Simulation summary

Calculations on MoF3 [R-3c] with r²SCAN+U yield a spontaneous weak-ferromagnetic magnetisation μ_0M of 66.7 mT.

With r²SCAN, we obtain for perovskite OsNaO<sub>3</sub> a spontaneous weak-ferromagnetic magnetisation μ_0M of 13.8 mT.